Calculated properties

F/Si(100)-(2×1) with F-Si-Si-F dimers, etch step (*Si)2(*SiF)CF + F2(g) → (*Si)2CF2 + *SiF2 (F2 breaking the C-Si dimer bond; C in place of the reacting Si atom), in-plane cell area of 1.18 nm² by RPBE//r2SCAN+rVV10 (remark: not checked against measurements) → energy of the product state with respect to the non-interacting reactants -6.07 eV
simulation model 2 of a non-crystalline SiO2 layer over non-crystalline InGaZnO4, O atom (bonded to 2 Si at 1.67 to 1.73 Å and 1 In at 2.26 Å; 5.1 Å from the defect's centre; 1.8 Å into the amorphous SiO2 from the interface) at an O vacancy (charge 0; 0.4 Å into the amorphous SiO2 from the interface) in a stack by PBEsol ΔSCF on HSE06 geometries (remark: atoms' shifts narrowly missed their lab check; one small model of the interface; includes a wider rearrangement of the stack; includes this model's interface dipole) → E_B − ⟨E_B⟩ for O 1s (average taken inside the amorphous InGaZnO4 without the defect) 2.16 eV, initial-state component of the O 1s binding-energy shift, referenced to the average peak position inside the pristine a-InGaZnO4 0.94 eV, O 1s CLS, screening part (ref. mean line inside defect-free a-InGaZnO4) 1.22 eV
Pt interstitial impurity inside a free-standing trigonal-prismatic (2H) WSe2 monolayer by rev-vdW-DF2 (remark: the same atoms are lower as another defect; not checked against measurements) → neutral-state formation energy with face-centred cubic platinum as the reference phase 4.21 eV
wurtzite AlN(0001) capacitor with short-circuited Ir(001) electrodes, 8-cation-layer film, fcc Ir electrodes strained to the film's lattice, monodomain, sharp interfaces by RPBE on r2SCAN+rVV10 geometries (remark: the same calculation in HSE06 missed its lab check) → n-type Schottky barrier with polarisation pointing away from the interface 2.69 eV, electron SBH at the interface on the head side of the polarization vector 3.20 eV, hole Schottky barrier height with polarization pointing away from the interface 1.67 eV, hole barrier Φ_h at the interface with positive bound polarization charge 1.15 eV
gas-phase dissociative ionization e⁻ + Mo(NtBu)(NH2)2 → Mo(NtBu)(NH2) + NH2⁺ + 2 e⁻ by r2SCAN-D4//ωB97X-D3(BJ) (remark: not checked against measurements; a ground state's spin is unsure) → thermodynamic threshold (T = 0 K) 14.29 eV
low-density amorphous structure of InGaZnO4 at 5.53 grams per cubic centimetre, O atom (bonded to 1 Ga and 3 Zn; to 1 Ga and 2 Zn without the defect; 2.98 Å from the defect) at interstitial H (charge -1; as a hydroxyl; nearest metals Zn at 2.3 Å, In at 2.6 Å, Zn at 2.9 Å, In at 2.9 Å and Ga at 2.9 Å) by LAK on r2SCAN geometries (remark: such values missed their lab check; a learned potential made the glass; metals trap two of the electrons, and in HSE06 such forms are almost never as stable as charge +1) → ¹⁷O C_Q 2.50 MHz
bare Ru(0001) slab, reaction Mo(NMe2)4 → C8H23MoN4* + H* (by C-H scission; Mo(NMe2)4 = tetrakis(dimethylamido)molybdenum), supercell area of 1.01 nm² by optB88-vdW//r2SCAN+rVV10 (remark: not checked against measurements) → reaction energy from the separated reactants to the adsorbed products -4.12 eV
gaseous Rh(iPr-amd), name: (N,N'-diisopropylacetamidinato)rhodium by ωB97M-V without VV10//ωB97X-D3(BJ) (remark: a ground state's spin is unsure; spin-contaminated) → magnitude of the dipole moment 1.35 D